Simulation summary

Calculations on B2 NiAl in Pm-3m (r2SCAN structure) with r2SCAN meta-GGA yield a ρλ at constant λ of 7.28 ×10⁻¹⁶ Ω m².
With r2SCAN meta-GGA, we obtain for an O atom (bonded to 3 In; 3.78 Å from the defect) at an O vacancy (charge 0; the missing O was bonded to 2 In and 1 Ga; nearest metals Ga at 1.7 Å, In at 2.0 Å, In at 2.5 Å, Zn at 2.9 Å and In at 3.0 Å) in melt-quenched amorphous InGaZnO4 (quench rate 270 K/ps) (remark: such values missed their lab check; a learned potential made the glass) a ¹⁷O NMR quadrupolar coupling parameter C_Q of 4.63 MHz and an electric field gradient asymmetry parameter of 0.35.
With r2SCAN meta-GGA, we obtain for silicon replacing germanium at the Shockley partial of 30° character in germanium in Fd-3m (Burgers vector 1/6⟨112⟩, line along ⟨110⟩, glide plane (111), core structure: glide set, with its core atoms paired along the line, one defect per 16.1 Å of line) (remark: this method missed its lab check in Si) a binding energy to the dislocation in charge state 0 (positive = attractive) of 0.05 eV.
With ωB97M-V//ωB97X-D3(BJ), we obtain for the gas-phase ion-pair formation e⁻ + BiOF → BiO⁺ + F⁻ + e⁻ (remark: not checked against measurements) a 0 K thermochemical threshold energy of 8.81 eV.
Calculations on an O atom (bonded to 2 In, 1 Ga and 1 Zn; 2.71 Å from the defect) at interstitial H (charge -1; as H on metal; nearest metals In at 2.0 Å, In at 2.0 Å, In at 2.3 Å, Zn at 3.0 Å and Zn at 3.0 Å) in amorphous In-Ga-Zn-O (In:Ga:Zn = 4:2:3) with r2SCAN meta-GGA (remark: such values missed their lab check; a learned potential made the glass; usually not the lowest form at this charge; includes a lasting rearrangement of the glass) yield a ¹⁷O NMR quadrupolar coupling parameter C_Q of 3.73 MHz and an electric field gradient asymmetry parameter of 0.29.
With HSE06 hybrid DFT, we obtain for Si at the Hf position (Si(Hf)) in ordered Hf0.5Zr0.5O2 in Pc (polar orthorhombic phase, Hf and Zr in alternate (001) planes, charge +1, spin 1/2, about C1 symmetry, nucleus: O with 1 Si at 1.62 Å, 1 Zr at 2.33 Å and 1 Hf at 2.35 Å, 2.95 Å from the atom with the most spin) a ¹⁷O hyperfine coupling (Axx + Ayy + Azz)/3 of -3.19 MHz, an anisotropic ¹⁷O hyperfine coupling constant b (A∥ = a + 2b) of -2.45 MHz, a ¹⁷O NQCC of -4.06 MHz, an asymmetry parameter η of 0.71, a N↑ − N↓ in the atom's Voronoi cell of 0.013 electrons and a s-orbital spin population in the atom's PAW sphere of 0.001 electrons.
Calculations on CH overlayer on CoSi2(110) with both Co and Si exposed (supercell area of 1.21 nm²) with rev-vdW-DF2 (remark: the surface itself rearranges; lies above a mixture of thinner and denser layers in rev-vdW-DF2) yield a Φ at 7.4 adsorbates per nm² of 4.15 eV and a mean Bader charge per adsorbate at 7.4 per nm² of -1.62 e.
With r2SCAN+rVV10, we obtain for atomic F adsorbed on hydroxylated wurtzite ZnO(0001), with 5.6 bridging OH per nm² (coverage of 0.92 nm⁻²) (remark: not checked against measurements; a self-trapped state could be lower; the gap nearly closes, so it's sensitive to the cell and method; the slab has an unscreened polarization field) an adsorption energy E_ads (negative = exothermic) of -3.02 eV and a ΔE_ads relative to ½ F2(g) of -2.16 eV.
Calculations on the isolated neutral Zn–Sr diatomic system (lowest electronic state found, positive when Sr carries the partial positive charge) with scalar-relativistic r2SCAN yield a dipole moment μ at an interatomic distance of 2 Å of 1.72 D, a dipole moment μ at an interatomic distance of 2.2 Å of 1.87 D, a dipole moment μ at an interatomic distance of 2.4 Å of 2.21 D, a dipole moment μ at an interatomic distance of 2.6 Å of 2.65 D, a dipole moment μ at an interatomic distance of 2.8 Å of -0.99 D and a dipole moment μ at an interatomic distance of 3 Å of -0.65 D.
Calculations on Os2Al3 in I4/mmm (0.2 at.% excess Al) with RPBE + transition-state theory with r2SCAN vibrations (remark: the same calculation in r2SCAN missed its lab check on diffusion in compounds; uses lower magnetic states in which it wasn't relaxed; a lower path may exist) yield an activation energy for net-transport (non-tracer) diffusion of whole formula units along the c axis at 300 °C of 4.63 eV, a log10[Df.u. (cm² s⁻¹)] for net mass transport, not tracer diffusion, at 100 °C, ∥ c of -62.0, a log10[Df.u. (cm² s⁻¹)] for net mass transport, not tracer diffusion, at 300 °C, ∥ c of -40.2 and a log10[Df.u. (cm² s⁻¹)] for net mass transport, not tracer diffusion, at 400 °C, ∥ c of -34.1.
Calculations on the reaction Ru(chd)(CO)3 → RuC9H8O3(NH2)* (in which the surface's Si-N bond parts, with what it took from the surface in brackets; Ru(chd)(CO)3 = tricarbonyl(1,3-cyclohexadiene)ruthenium) at a full inhibitor layer of butanal (bound by butanal → C4H8O*; 0.9 per nm²) on amorphous Si3N4 surface with 4.3 NH2 nm⁻² and 4.3 NH nm⁻² (surface cell area 1.16 nm²) with rev-vdW-DF2//r2SCAN+rVV10 (remark: not checked against measurements; its edge-sharing tetrahedra may be unusually reactive; one patch of a glass that a learned potential made; the slab has a lower form) yield a TS energy relative to separated reactants of 0.55 eV, a reaction barrier from the adsorbed state of 1.25 eV, an increase in TS energy caused by the inhibitor, relative to the uninhibited surface, each at its best site of -0.39 eV and a ΔE_rxn (separated reactants → adsorbed products) of 0.19 eV.
With r2SCAN+rVV10//rev-vdW-DF2, we obtain for the Rh adatom on Si-precovered Rh(211) (23.4 Si/nm²) (supercell area of 1.07 nm²) (remark: the same calculation in rev-vdW-DF2 missed its lab check on clean surfaces; the surface itself rearranges; the layer rearranges into a lower form than its reference; an adsorbed state may be short-lived; the layer has a lower arrangement that the search missed; the slab's lower magnetic state isn't used) a ΔEf (reference: Rh(s)) of -1.54 eV and a change in adsorbate binding energy from the clean surface (positive = weakened, negative = strengthened) of -1.94 eV.
With r2SCAN molecular dynamics, we obtain for the recoil ejection of Al from the surface of bare (110)-oriented RuAl surface (kick along the outward normal to the Al atom, which has 6 Al-Ru and 4 Al-Al bonds to the surface and lies 0.01 Å below the highest atom, 1.00 nm² cell at 0 K, one trajectory after a recoil of 7.821 eV) a m(Al) within the atomic spheres at t = 7.29 fs of 0.00 μB, a m(Al) within the atomic spheres at t = 15 fs of 0.00 μB, a m(Al) within the atomic spheres at t = 22 fs of 0.00 μB, a m(Al) within the atomic spheres at t = 31.51 fs of 0.00 μB, a m(Al) within the atomic spheres at t = 42.53 fs of 0.00 μB and a m(Al) within the atomic spheres at t = 52.99 fs of 0.00 μB.
Calculations on fluorinated bixbyite In2O3(111) at 3.4 bridging F per square nanometre, following replacement of 0.6 O per square nanometre by 2 F apiece (1.78 nm² supercell) with HSE06//r2SCAN+rVV10 yield an E_HOMO of the slab's top half (vs. vacuum level) of -7.98 eV and a LUMO energy of the top half of the slab with respect to the vacuum level of -5.24 eV.
With transition-state theory on optB88-vdW//r2SCAN+rVV10 (no better than guessing on published processes), we obtain for the initial uptake of tricarbonyl(trimethylenemethane)ruthenium after the inhibitor 3-hexyne (100 Pa; a full layer wherever it stays) on pair of bare Ru(0001) and, as its reference, amorphous SiO2 with 4.1 OH/nm² (partial pressure of the precursor: 10 Pa) (remark: r2SCAN+rVV10 missed its lab check on sticking probabilities; first steps on ideal surfaces, not a film's selectivity; one patch of a glass that a learned potential made; the reference surface relaxed to a lower form; the slab has a lower form; this approach missed its lab check on selectivity; uptake on Ru(0001) is rough) an orders of magnitude by which uptake on Ru(0001) is faster than on SiO2 at 150 °C of -17.3.
With PBEsol on HSE06 geometries, we obtain for the model's 6 O atoms bonded to one Hf and one Si in the amorphous SiO2 on the channel's upper face in a stack of HfO2/SiO2 bilayer on (001) silicon (remark: atoms' shifts narrowly missed their lab check; one small model of the interface) a mean ΔEB(O 1s) (initial state, relative to mean EB inside amorphous SiO2 on the channel top surface) of -0.51 eV, a lowest initial-state O 1s binding energy relative to its average within the amorphous SiO2 film on the top face of the channel of -0.95 eV and a max. initial-state O 1s BE shift vs. the mean line inside a-SiO2 on the channel's top face of -0.14 eV.
With ωB97M-V//ωB97X-D3(BJ), we obtain for the gas-phase dissociation TiCp2Cl → TiCpCl + Cp (remark: not checked against measurements) a bond dissociation energy at 0 K of 3.56 eV.
Calculations on the gas-phase fragmentation [IrH(PF3)2]⁺ → [IrH(PF3)]⁺ + PF3 with ωB97M-V//ωB97X-D3(BJ) (remark: not checked against measurements) yield an energy change on dissociation at 0 K of 1.92 eV.
Calculations on a single Ru atom on a free-standing 1H-MoS2 sheet one layer thick, with one S vacancy on its upper face, stretched 4% biaxially (adsorbed state for incidence from below) with r2SCAN+rVV10 yield a QB(Ru) of 0.28 e, a Ru magnetic moment (Hirshfeld) of 0.95 μB, a total magnetisation of 0 μB, a shortest Ru-S distance of 2.15 Å and a shortest Ru-Mo distance of 2.77 Å.
With harmonic transition-state theory on optB88-vdW//rev-vdW-DF2, we obtain for the reaction PO* → O* + P* on Al/Ir-terminated IrAl(110) (remark: the same calculation in rev-vdW-DF2 missed its lab check on barriers) a log10 k_fwd (s⁻¹) at 200 °C of 6.8, a log10 k_fwd (s⁻¹) at 300 °C of 7.8, a log10 k_fwd (s⁻¹) at 400 °C of 8.6 and a common logarithm of the rate constant of the back reaction in s⁻¹ per site, at 300 °C and unit coverages of 7.3.
With r2SCAN+rVV10, we obtain for an inhibitor layer of butanal (bound by butanal → C4H8O*) on amorphous MoO3 with an OH density of 4.1 nm⁻², as a model of native Mo oxide (surface cell area 1.46 nm²) (remark: this method missed its lab check on layers' densities and losses; one patch of a glass that a learned potential made; some protons have moved; this layer may not form) a reaction energy per molecule for raising the grafting density from 4.1 to 4.8 nm⁻² of -0.61 eV and a reaction energy per molecule for raising the grafting density from 4.8 to 5.5 nm⁻² of 0.23 eV.
Calculations on a Cl atom (in Cl4Mo; bonded to Mo, and to Si of the surface; one of 2 alike) of reacted MoCl5 (split into Cl4Mo (on Ni and Si) and Cl (on Si)) on bare, unpassivated NiSi(010) (space group No. 62, Pnma setting, b shortest) (surface coverage 0.89 nm⁻²) with r2SCAN ΔSCF on r2SCAN+rVV10 geometries (remark: its lab check passed, but had no case like this; the thin slab distorts; the surface is metastable, as it has a lower form; other products may be lower) yield a Cl 2p3/2 core-level binding energy relative to EF (calibrated against one experimental peak) of 199.03 eV.
Calculations on Se on Ge's site in zinc-blende GeSi in F-43m (ordered model, charge +2, no free-carrier scattering) with r2SCAN + T-matrix and Boltzmann transport (remark: this method missed its lab check on dopants that give free carriers; the real, disordered material conducts heat much less well) yield a concentration of defects at which the phonon thermal conductivity at 300 K falls by 10% of 2.9e+19 per cm³ and a concentration of defects at which the phonon thermal conductivity at 300 K falls by 50% of 3.7e+20 per cm³.
With r2SCAN-D4//PBE0-D3(BJ), we obtain for the gas-phase reaction SnCl2(NH2)2 → SnCl(NH2)2 + Cl a bond dissociation enthalpy (BDE) at 298 K of 356.6 kJ/mol.
Calculations on the reaction Sn* + 2 BBr3(g) → [2 B in Sn's place, with 2 Br adsorbed]* + SnBr4(g) at a top Sn atom (originally bonded to 5 O) on pristine rutile SnO2(110) (1.29 nm² supercell) with HSE06-D3(BJ)//r2SCAN+rVV10 (remark: not checked against measurements; sensitive to the slab's thickness) yield a ΔE_conv of -5.86 eV.
With RPBE on r2SCAN geometries, we obtain for Ag migration by the vacancy mechanism in TaC in Fm-3m (on Ta's site, paired with a vacancy of Ta) (remark: not checked against measurements) an impurity–vacancy binding energy (positive if attractive) of -0.10 eV.
With rev-vdW-DF2//r2SCAN+rVV10, we obtain for the reaction F(g) → F(surface) on GaN (10-10) surface, bare before adsorption, with 2.0 × 10¹⁴ F atoms/cm² adsorbed (0.99 nm² supercell) (remark: not checked against measurements) an average reaction energy from zero to this coverage of -3.86 eV.
With PBEsol on r2SCAN geometries, we obtain for Ir interstitial in a-Hf41Si11N48 (relaxation started from the biggest holes in the network, averaged over sites) (remark: not checked against measurements; a learned potential made the glass) a solution energy with respect to elemental bulk Ir of -0.65 eV.
Calculations on WAl4 in Cm (relaxed using the r2SCAN functional, c the shortest axis and b the longest) with LAK yield a ⟨vF⟩ of 3.77 ×10⁵ m/s.
With B3LYP-D4/C-PCM, we obtain for aqueous silicon–hydrogen bond oxidation in the Si(SiH3)2(OH)–H cluster model of Si with peracetic acid as the oxidizing agent (microsolvated by 3 additional H2O, c(etchant) = 1 mol/L, oxidation in multiple steps) (remark: this method missed its lab check) a Gibbs free energy increase at 25 °C between the two points that define the ωB97M-V barrier of 81.4 kJ/mol.
Calculations on Si–O bond cleavage in SiH3–OSiH3 (HSQ cluster model) by H3PO4 in aqueous solution (1 M etchant, +3 explicit H2O, direct reaction, no adduct formed) with LC-ωPBE-D3(BJ)/SMD//B3LYP-D4 (remark: this method missed its lab check; the change with temperature is unreliable; a lower path may exist) yield a log₁₀(k_TST/s⁻¹) per bond (80 °C, [etchant] = 1 M) of 2.6 and a log₁₀(k_TST/s⁻¹) per bond (160 °C, [etchant] = 1 M) of 2.8.
With r2SCAN with semicore states, we obtain for an O atom (bonded to 2 In and 1 Ga at 1.86 to 2.09 Å) in amorphous In-Ga-Zn-O (In:Ga:Zn = 1:1:2) (defect-free quenched configuration #3) (remark: such values missed their lab check; a learned potential made the glass) a ¹⁷O NMR quadrupolar coupling parameter C_Q of 5.33 MHz.